PBE+D3(BJ) predicts that Bi₃Te₂Se (space group P3m1) ((0001) plane strained biaxially by -2.4%, remaining dimensions unchanged) (remark: doubtful: the gap is so narrow that the bands may be crossed or inverted) has a theoretical Eg of 0.11 eV.
LDA predicts that Cs₂FeGaS₄ (space group C2) ((001) plane strained biaxially by +3%, remaining dimensions unchanged) has a magnetic moment per atom of 0.00 μB per atom.
MACE-MPA-0 (machine-learned potential) gives indium orthoniobate (space group Cmmm) a lowest q = 0 optical phonon frequency ν_opt (minus sign if imaginary) of -132.0 cm⁻¹.
MACE-MPA-0 (machine-learned potential) predicts that TiNbO₄ (space group I4̄m2) (+2.4% (001) biaxial strain) has a strain-induced change in total energy of 12.01 meV per atom and a mean in-plane stress (negative in compression) of 6.177 GPa.